## amorphous InGaZnO4 of low density (5.53 g/cm³), O atom (bonded to 2 In, 1 Ga and 1 Zn at 2.03 to 2.18 Å), defect-free, quenched sample 1
r²SCAN with semicore states results
remark: such values missed their lab check; a learned potential made the glass
C_Q(¹⁷O): -2.31 MHz